First-principles data

formula	symmetry	method	result
(011)-oriented NbTaSi surface	Fmmm, No. 69	DFT (r2SCAN)	adsorption energy of whole CH4 in r2SCAN -0.27 eV
MgTi2CN2	P-3m1	DFT (r2SCAN)	magnetic moment 0.00 μB/atom
GaBeHgCuTe4	I-4, No. 82	r²SCAN+rVV10	calculated band gap 1.11 eV
VHfGe	I4/mmm, No. 139	DFT (r2SCAN)	formation energy -0.69 eV/atom